Simulation summary

GFN1-xTB (tight binding) run on GaB3N2As2 in R3m finished: mean density of states in a window of roughly ±0.2 eV centred on EF = 0.045 states/eV per atom
PBE run on tetragonal Fe2CoPd in P4/mmm, (001) in-plane biaxial strain of -2.4% finished: mean density of states in a window of roughly ±0.2 eV centred on EF = 0.847 states/eV per atom, average band velocity magnitude at EF = 3.042 10⁵ m/s, spin polarisation in the vicinity of the Fermi level = -63.48 %, max. atomic spin moment ms = 2.812 μ_B, mean in-plane stress σ∥ (positive = tensile) = -4.137 GPa
PBEsol run on orthorhombic FeCoNi in Amm2, (001) in-plane biaxial strain of +3% finished: mean density of states in a window of roughly ±0.2 eV centred on EF = 0.967 states/eV per atom, spin polarisation in the vicinity of the Fermi level = -65.28 %, max. atomic spin moment ms = 2.500 μ_B, mean in-plane stress σ∥ (positive = tensile) = 8.814 GPa
r2SCAN run on tetragonal TaRuCoAl in P4mm finished: mean density of states in a window of roughly ±0.2 eV centred on EF = 0.502 states/eV per atom, average band velocity magnitude at EF = 3.427 10⁵ m/s
optB86b-vdW run on tetragonal Fe2PtPd in P4/mmm finished: mean density of states in a window of roughly ±0.2 eV centred on EF = 0.640 states/eV per atom, average band velocity magnitude at EF = 4.134 10⁵ m/s, spin polarisation in the vicinity of the Fermi level = -50.68 %, max. atomic spin moment ms = 2.851 μ_B
LDA run on TaWAs2 in Pmm2, -1.5% uniaxial strain along [001], other dimensions held finished: mean density of states in a window of roughly ±0.2 eV centred on EF = 0.385 states/eV per atom, average band velocity magnitude at EF = 4.784 10⁵ m/s
LDA run on orthorhombic Zr2SeS in Imm2 finished: mean density of states in a window of roughly ±0.2 eV centred on EF = 0.105 states/eV per atom
PBEsol+SOC run on ZrPtGe2 in Pmn21, +4.5% shear strain between [010] and [100] finished: mean density of states in a window of roughly ±0.2 eV centred on EF = 0.413 states/eV per atom
LDA run on tetragonal TaGe2 in I4/mmm finished: mean density of states in a window of roughly ±0.2 eV centred on EF = 0.270 states/eV per atom, average band velocity magnitude at EF = 7.907 10⁵ m/s
PBEsol run on La2Sc2SnSi in I4mm, +1% biaxial strain in the (001) plane finished: mean density of states in a window of roughly ±0.2 eV centred on EF = 1.384 states/eV per atom, energy difference ΔE with respect to the unstrained lattice = 1.720 meV per atom, mean in-plane stress σ∥ (positive = tensile) = 1.054 GPa
PBEsol run on orthorhombic TiZr2NbSi4 in Pmmm, (001) in-plane biaxial strain of -2.4% finished: mean density of states in a window of roughly ±0.2 eV centred on EF = 0.465 states/eV per atom, energy difference ΔE with respect to the unstrained lattice = 9.900 meV per atom, mean in-plane stress σ∥ (positive = tensile) = -3.920 GPa
r2SCAN+D3(BJ) run on SnSTe in R3m finished: mean density of states in a window of roughly ±0.2 eV centred on EF = 0.623 states/eV per atom, average band velocity magnitude at EF = 6.037 10⁵ m/s
LAK run on Sr2Ni2O5 in P4/mmm finished: mean density of states in a window of roughly ±0.2 eV centred on EF = 0.608 states/eV per atom, spin polarisation in the vicinity of the Fermi level = -86.58 %, max. atomic spin moment ms = 1.520 μ_B
LDA run on rhombohedral HgRuPBi in R3m finished: mean density of states in a window of roughly ±0.2 eV centred on EF = 0.610 states/eV per atom, average band velocity magnitude at EF = 4.754 10⁵ m/s
PBEsol run on orthorhombic CoB in Pnma (remark: doubtful) finished: mean density of states in a window of roughly ±0.2 eV centred on EF = 0.173 states/eV per atom
PBE run on tetragonal Ba2ScVN4 in P4mm, (100) in-plane biaxial strain of -1.2% finished: mean density of states in a window of roughly ±0.2 eV centred on EF = 0.155 states/eV per atom, energy difference ΔE with respect to the unstrained lattice = 1.655 meV per atom, mean in-plane stress σ∥ (positive = tensile) = -1.224 GPa